DFT results

compound; case; functional; remark; log10 of the forward rate coefficient in s⁻¹ at 200 °C; log10 of the forward rate coefficient in s⁻¹ at 300 °C; log10 of the forward rate coefficient in s⁻¹ at 400 °C; log10 of the reactive sticking probability at 300 °C, assuming no blocking by the layer
reaction Ir(CH2CHCHCH2)(Cp)* → Ir(CH2CHCCH2)(Cp)* + H* on Ir(211) precovered with 5.5 H per nm²; 1.82 nm² cell; harmonic transition-state theory on RPBE//rev-vdW-DF2; may be too fast, as any rise to the separated fragments isn't counted; 6.2; 7.4; 8.3; -1.0